Computed values

Task: estimate the r²SCAN-D4//ωB97X-D3(BJ) result for the dissociative attachment process e + CF2I2 → I + CF2I⁻ in the gas phase (remark: not checked against measurements).
Answer: thermodynamic threshold energy at 0 K -0.43 eV

Q: What does r²SCAN-D4//ωB97X-D3(BJ) give for the gas-phase dissociative ionization e⁻ + (SiMe2O)3 → C5H15O3Si3 (SMILES C[Si]1O[Si](C)(C)O[Si](C)(C)O1) + CH3⁺ + 2 e⁻ (parent molecule: hexamethylcyclotrisiloxane) (remark: not checked against measurements)?
A: The thermodynamic threshold energy at 0 K is 13.92 eV.

Q: What does CCSD(T)//ωB97X-D3(BJ) give for the gas-phase electron-impact dissociative ionization CFClBr + e⁻ → Cl⁺ + CFBr + 2e⁻ (remark: not checked against measurements)?
A: The thermodynamic threshold energy at 0 K is 15.39 eV.

Task: estimate the ωB97M-V//ωB97X-D3(BJ) result for the gas-phase electron-impact dissociative ionization H2CS + e⁻ → H⁺ + HCS + 2e⁻ (remark: not checked against measurements).
Answer: thermodynamic threshold energy at 0 K 17.37 eV